Task: estimate the transition-state theory on rev-vdW-DF2//r²SCAN+rVV10 result for the reaction AsH3(g) → AsH2* + H* (dissociative adsorption) at the two atoms of one dimer (bare Si and bare Si) on clean Si-terminated Ge(001)-(2×1) (surface cell area 2.56 nm²) (remark: r2SCAN+rVV10 missed its lab check on barriers).
Answer: log10(rate/s⁻¹) per free site from the gas at 1 Torr, 300 °C 4.3, log10(rate/s⁻¹) per free site from the gas at 1 Torr, 400 °C 4.0, log10(rate/s⁻¹) per free site from the gas at 1 Torr, 500 °C 3.8, log k (base 10, s⁻¹) referenced to the adsorbed state, T = 300 °C 8.8, log k (base 10, s⁻¹) referenced to the adsorbed state, T = 400 °C 9.4 and log k (base 10, s⁻¹) referenced to the adsorbed state, T = 500 °C 9.8

Task: estimate the transition-state theory on HSE06-D3(BJ)//r²SCAN+rVV10 result for the reaction O-AlMe(OiPr)* + H → O-Al(OiPr)(CH2)* + H2 (hydrogen abstraction by a radical; following O-H* + AlMe2(OiPr) → O-AlMe(OiPr)* + CH4; the grafted Al is bonded to one O and one OH of the surface) on α-cristobalite SiO2(101) with 4.9 single silanols per nm² (1.63 nm² cell) (remark: not checked against measurements).
Answer: log10(rate/s⁻¹) per free site from the gas at 1 Torr, 100 °C 2.2, log10(rate/s⁻¹) per free site from the gas at 1 Torr, 200 °C 2.7, log10(rate/s⁻¹) per free site from the gas at 1 Torr, 300 °C 3.0 and log10(rate/s⁻¹) per free site from the gas at 1 Torr, 400 °C 3.3

Task: estimate the transition-state theory on RPBE//r²SCAN+rVV10 result for the reaction AsH3(g) → AsH2* + H* (dissociative adsorption) at the two atoms of one dimer (bare Si and bare Si) on clean strained Si(001)-(2×1), ε∥ = −3.0% (surface cell area 2.22 nm²) (remark: r2SCAN+rVV10 missed its lab check on barriers).
Answer: log10(rate/s⁻¹) per free site from the gas at 1 Torr, 400 °C 0.7, log10(rate/s⁻¹) per free site from the gas at 1 Torr, 600 °C 1.1, log10(rate/s⁻¹) per free site from the gas at 1 Torr, 800 °C 1.4, log10(rate/s⁻¹) per free site from the gas at 1 Torr, 1000 °C 1.7, log k (base 10, s⁻¹) referenced to the adsorbed state, T = 400 °C 8.8 and log k (base 10, s⁻¹) referenced to the adsorbed state, T = 600 °C 9.7

Q: What does transition-state theory on HSE06-D3(BJ)//r²SCAN+rVV10 give for the etch step (*N)2(*NH)SiF + HF(g) → (*N)2SiF2···*NH2 (HF adding across the Si-N back bond (to *NH), with a neighbouring group of the surface as the proton's relay) on β-Si3N4(0001) with a mixed termination of 6.0 OH nm⁻² and 6.0 NH nm⁻² (1.50 nm² supercell) (remark: r2SCAN+rVV10 missed its lab check on barriers; the surface is metastable, as it has a lower form)?
A: The log10(r/s⁻¹) for barrier crossing per vacant site from the gas at 1 Torr and 25 °C is -11.9, the log10(r/s⁻¹) for barrier crossing per vacant site from the gas at 1 Torr and 250 °C is -6.0, the log10(r/s⁻¹) for barrier crossing per vacant site from the gas at 1 Torr and 600 °C is -2.8, the decadic logarithm of the barrier-crossing rate constant in s⁻¹ from the adsorbed state at 25 °C is -9.6, the decadic logarithm of the barrier-crossing rate constant in s⁻¹ from the adsorbed state at 250 °C is -0.3 and the decadic logarithm of the barrier-crossing rate constant in s⁻¹ from the adsorbed state at 600 °C is 4.5.